Simulation summary

At the DFT (r2SCAN) level, a Ga atom (bonded to 5 O; 3.43 Å from the defect) at an O vacancy holding two H (charge +2; as one H on metal and a hydroxyl; the missing O was bonded to 1 In, 2 Ga and 1 Zn; nearest metals Ga at 1.8 Å, Ga at 2.3 Å, In at 2.4 Å, Zn at 2.8 Å and Ga at 3.4 Å) in amorphous In-Ga-Zn-O (In:Ga:Zn = 2:3:1) (remark: not checked against measurements; a learned potential made the glass; without the cell's charged background, about 0.2 eV higher per unit of positive charge; with the core hole its sign may differ) shows a Ga 1s binding energy shift without final-state effects, relative to the Ga average in the defect-free film of 0.19 eV and an initial-state contribution to the Ga 1s binding energy shift, referenced to the same atom with no defect present of -0.01 eV.
At the DFT (r2SCAN) level, a Ga atom (bonded to 4 O; 3.82 Å from the defect) at interstitial H (charge -1; as a hydroxyl; nearest metals Ga at 2.5 Å, Ga at 2.5 Å, Ga at 2.6 Å, Ga at 3.0 Å and Ga at 3.1 Å) in amorphous Ga-Zn oxide (Ga:Zn = 2:1) (remark: not checked against measurements; a learned potential made the glass; metals trap two of the electrons; includes a lasting rearrangement of the glass; without the cell's charged background, about 0.2 eV higher per unit of positive charge; with the core hole its sign may differ) shows a Ga 1s binding energy shift without final-state effects, relative to the Ga average in the defect-free film of -0.13 eV and an initial-state contribution to the Ga 1s binding energy shift, referenced to the same atom with no defect present of -0.21 eV.
At the DFT (r2SCAN) level, a Ga atom (with a share of the trapped electrons; neighbours O at 1.90 and 1.95 Å; H at 1.68 Å; nearest metal Ga at 2.47 Å; 1.2 Å from the defect) at an O vacancy with one H 2.4 Å away (charge -1; as H on metal; the missing O was bonded to 4 Ga; the metals nearest to the vacant site are Ga at 1.2 Å, Ga at 1.5 Å, Ga at 3.2 Å, Ga at 3.4 Å and Ga at 3.4 Å) in a-Ga2O3 (remark: not checked against measurements; a learned potential made the glass; metals trap two of the electrons; without the cell's charged background, about 0.2 eV higher per unit of positive charge; with the core hole its sign may differ) shows a Ga 1s binding energy shift without final-state effects, relative to the Ga average in the defect-free film of 0.54 eV and an initial-state contribution to the Ga 1s binding energy shift, referenced to the same atom with no defect present of 0.63 eV.
At the DFT (r2SCAN) level, a Ga atom (bonded to 4 O; 2.95 Å from the defect) at interstitial H (charge +1; as a hydroxyl; nearest metals Ga at 2.3 Å, Zn at 2.3 Å, Ga at 2.7 Å, Ga at 3.0 Å and Ga at 3.6 Å) in amorphous Ga-Zn oxide (Ga:Zn = 5:1) (remark: not checked against measurements; a learned potential made the glass; without the cell's charged background, about 0.2 eV higher per unit of positive charge; with the core hole its sign may differ) shows a Ga 1s binding energy shift without final-state effects, relative to the Ga average in the defect-free film of 0.12 eV and an initial-state contribution to the Ga 1s binding energy shift, referenced to the same atom with no defect present of -0.13 eV.
At the DFT (r2SCAN) level, a Ga atom (bonded to 4 O; 3.97 Å from the defect) at an O vacancy (charge 0; the missing O was bonded to 1 Ga and 2 Zn; nearest metals Ga at 1.4 Å, Zn at 1.5 Å, Zn at 1.8 Å, Ga at 3.3 Å and Ga at 3.4 Å) in amorphous gallium zinc oxide with an atomic Ga:Zn ratio of 1:1 (remark: not checked against measurements; a learned potential made the glass; with the core hole its sign may differ) shows a Ga 1s binding energy shift without final-state effects, relative to the Ga average in the defect-free film of 0.02 eV and an initial-state contribution to the Ga 1s binding energy shift, referenced to the same atom with no defect present of -0.01 eV.
According to DFT (r2SCAN), a Ga atom (bonded to 4 O; 3.39 Å from the defect) at interstitial H (charge -1; as H on metal; nearest metals In at 1.7 Å, In at 2.7 Å, In at 2.9 Å, In at 3.3 Å and In at 3.4 Å) in amorphous indium gallium oxide with an atomic In:Ga ratio of 2:1 (remark: not checked against measurements; a learned potential made the glass; usually not the lowest form at this charge; includes a lasting rearrangement of the glass; without the cell's charged background, about 0.2 eV higher per unit of positive charge; with the core hole its sign may differ) has a Ga 1s binding energy shift without final-state effects, relative to the Ga average in the defect-free film of 0.12 eV and an initial-state contribution to the Ga 1s binding energy shift, referenced to the same atom with no defect present of -0.27 eV.
According to DFT (r2SCAN), a Ga atom (bonded to 4 O; 3.59 Å from the defect) at an O vacancy holding one H (charge +1; as H on metal; the missing O was bonded to 1 In and 2 Ga; nearest metals Ga at 1.7 Å, In at 2.2 Å, Ga at 2.8 Å, Ga at 3.0 Å and Ga at 3.3 Å) in amorphous In-Ga oxide (In:Ga = 1:5) (remark: not checked against measurements; a learned potential made the glass; includes a lasting rearrangement of the glass; without the cell's charged background, about 0.2 eV higher per unit of positive charge; with the core hole its sign may differ) has a Ga 1s binding energy shift without final-state effects, relative to the Ga average in the defect-free film of 0.05 eV and an initial-state contribution to the Ga 1s binding energy shift, referenced to the same atom with no defect present of 0.07 eV.
According to DFT (r2SCAN), a Ga atom (bonded to 4 O; 3.67 Å from the defect) at an O vacancy with one H 3.5 Å away (charge -1; as H on metal; the missing O was bonded to 1 Ga and 3 Zn; the metals nearest to the vacant site are Zn at 1.5 Å, Ga at 1.7 Å, Zn at 2.0 Å, In at 3.3 Å and Ga at 3.5 Å) in amorphous In-Ga-Zn oxide (In:Ga:Zn = 3:2:1) (remark: not checked against measurements; a learned potential made the glass; metals trap two of the electrons, and in HSE06 such forms are almost never as stable as charge +1; without the cell's charged background, about 0.2 eV higher per unit of positive charge; with the core hole its sign may differ) has a Ga 1s binding energy shift without final-state effects, relative to the Ga average in the defect-free film of 0.26 eV and an initial-state contribution to the Ga 1s binding energy shift, referenced to the same atom with no defect present of -0.09 eV.
According to DFT (r2SCAN), a Ga atom (bonded to 4 O; 3.98 Å from the defect) at an O vacancy holding one H (charge +1; as H on metal; the missing O was bonded to 1 In, 1 Ga and 1 Zn; nearest metals Ga at 1.9 Å, In at 2.1 Å, Zn at 2.2 Å, Ga at 3.5 Å and Zn at 3.6 Å) in amorphous In-Ga-Zn-O (In:Ga:Zn = 1:4:1) (remark: not checked against measurements; a learned potential made the glass; without the cell's charged background, about 0.2 eV higher per unit of positive charge; with the core hole its sign may differ) has a Ga 1s binding energy shift without final-state effects, relative to the Ga average in the defect-free film of 0.06 eV and an initial-state contribution to the Ga 1s binding energy shift, referenced to the same atom with no defect present of 0.24 eV.